{"compound": "otherwise uncovered Si0.5Ge0.5(001)-2×1, commensurate with the silicon lattice at −2.0% strain", "system": "reaction SiHCl* → SiH* + Cl* (decomposition of an adsorbed fragment; the group's Cl moves to a surface Si atom that is two bonds from its site) bridging the two atoms of one dimer (Si and Si), 2.36 nm² simulation cell", "method": "r2SCAN+rVV10", "remark": "one random arrangement of the alloy", "transition-state interatomic distance of the Cl–Si bond made in the reaction [Å]": 2.22, "TS bond length of the Si–Cl bond that is cleaved [Å]": 2.60, "lower bound on the imaginary vibrational wavenumber of the transition state [cm⁻¹]": 111}